Simulation summary

Calculations on F on O's site next to Si on Zr's site in monoclinic ZrO2 [P21/c] (charge 0, spin 1/2, on the O site with 4 Zr at a mean 2.21 Å, about C1 symmetry, nucleus: O with 3 Zr at 2.08 to 2.18 Å, 2.67 Å from the atom with the most spin) with hybrid DFT (HSE06) (remark: this charge is never the stable one) yield a ¹⁷O isotropic hyperfine coupling constant of -26.5 MHz, an A<sub>dip</sub>(¹⁷O) (A∥ = A<sub>iso</sub> + 2A_dip) of -3.73 MHz, a ¹⁷O C<sub>Q</sub> of 0.88 MHz, an electric field gradient asymmetry parameter of 0.57, a Voronoi spin population of the atom of 0.040 electrons and a N<sub>s</sub>↑ − N<sub>s</sub>↓ in the atom's PAW sphere of 0.003 electrons.

With PBEsol ΔSCF on r2SCAN+rVV10 geometries, we obtain for a C atom (in a molecule with no bond to the surface; bonded to 3 H and N) of intact adsorbed MeNH2 on low-cristobalite SiO<sub>2</sub> (101) facet terminated by single silanols at 4.9/nm² (adsorption density 0.61 nm⁻²) (remark: its lab check passed, but had no case like this) a BE(C 1s) relative to E<sub>vac</sub> of the surface prior to adsorption (single-line experimental calibration) of 291.52 eV.

Calculations on atomic C adsorbed on Mo(110) precovered with 2.3 acac per nm² (1.75 nm² cell, acac: acetylacetonate) with rev-vdW-DF2 (remark: this method missed its lab check on clean surfaces; the layer has a lower arrangement that the search missed) yield a ΔE<sub>f</sub> [CH<sub>4</sub>(g)/H<sub>2</sub>(g) reference] of 0.72 eV.

With DLPNO-CCSD(T)/CBS//B3LYP-D4 plus ωB97M-V/SMD solvation, we obtain for the aqueous cleavage of the In-P bond of In(OH)2(H2O)-PH2 (a cluster model of InP) by OH⁻ (3 further explicit waters, etchant at 1 mol/L, hydrolysis) (remark: this method missed its lab check; the metal has fewer neighbors than in many solids, so may react far more easily than its film; the metal may hold too few waters; ωB97M-V's barriers on metals are below measured ones) an activation free energy at 25 °C (largest rise from the reactants or any earlier minimum) of 108.5 kJ/mol and a log10 of the pseudo-first-order Eyring rate constant per bond in s⁻¹ at 25 °C and 1 mol/L etchant of -6.2.

Calculations on the Cr<sub>Al</sub> defect in AlN (total magnetic moment 4 μB for q = -1 and 5 μB for q = -2) with HSE06 + one-dimensional multiphonon theory (remark: such values missed their lab check badly, and real capture can be far faster) yield a direct MPE electron capture cross section at room temperature (initial charge -1) of 5.4e-18 cm², a direct MPE electron capture cross section at 150 K (initial charge -1) of 1.4e-18 cm², a direct MPE electron capture cross section at 450 K (initial charge -1) of 9.2e-18 cm², a C<sub>n</sub> (300 K, direct multiphonon capture, defect charge q = -1 before capture) of 1.1e-10 cm³/s and a local Arrhenius activation energy of the electron-capture cross-section σ<sub>n</sub> at about 300 K, trap charge -1 before capture of 0.04 eV.

Calculations on initially clean Si(111)-(2×2) adatom–rest-atom surface after adsorption of 10.4 F atoms per nm² (cell area 1.53 nm²) with HSE06//r2SCAN+rVV10 (remark: a rebuilt layer, which a real surface needn't reach; r2SCAN+rVV10 missed its lab check on level shifts) yield a vacuum-level shift ΔE<sub>vac</sub> from the unmodified surface, with the slab-interior potential as reference of 1.74 eV.

Calculations on COOH* → CO* + OH* on the Al/Cu-terminated η2-CuAl(001) surface, indexed with b < c < a with rev-vdW-DF2 (remark: not checked against measurements) yield an energy change of the surface reaction, each species adsorbed on its own of -0.19 eV.

Calculations on Cu on Zn's site next to Li on Zn's site in wurtzite ZnO [P63mc] (charge -1, spin 1/2, about Cs symmetry, nucleus: Cu with 4 O at 1.86 to 2.02 Å, part of the defect and with the most spin) with hybrid DFT (HSE06) (remark: not checked against measurements) yield an e²Qq/h for ⁶³Cu of -141 MHz and an electric field gradient asymmetry parameter of 0.47.